- monoclinic HfO2 (space group P21/c), Co on Hf's site, charge -1, spin 2, about C1 symmetry, nucleus: Hf with 7 O at 2.04 to 2.26 Å, 3.81 Å from the atom with the most spin: HSE spin-up minus spin-down electron count in the atom's Voronoi cell 0.008 electrons, atomic s spin population ρs (PAW sphere) 0.001 electrons, p-orbital spin population in the atom's PAW sphere 0.001 electrons, d-projected spin magnetization within the atom's PAW sphere 0.007 electrons
- 4H-SiC (space group No. 186), aluminum at the silicon position, 4H polytype, charge 0, spin 1/2, on the hexagonal site of Si, about C1 symmetry, nucleus: C with 3 Si at 1.85 to 1.86 Å and 1 Al at 2.01 Å, with the most spin: PBEsol on HSE06 geometries (remark: the cell is far too small for this state; sensitive to the k-mesh) spin-up minus spin-down electron count in the atom's Voronoi cell 0.069 electrons
- diamond cubic Si, substitutional indium dopant, charge 0, spin 1/2, about Cs symmetry, nucleus: Si with 4 Si at 2.35 to 2.36 Å, 3.71 Å from the atom with the most spin, mean of 2 alike: r2SCAN on HSE06 geometries (remark: the cell is far too small for this state) spin-up minus spin-down electron count in the atom's Voronoi cell 0.024 electrons
- alpha-quartz SiO2 (space group No. 154), magnesium-fluorine pair (Mg_Si–F_i), charge -2, spin 1/2, about C1 symmetry, nucleus: Si with 4 O at 1.59 to 1.62 Å, 3.25 Å from the atom with the most spin: HSE spin-up minus spin-down electron count in the atom's Voronoi cell -0.001 electrons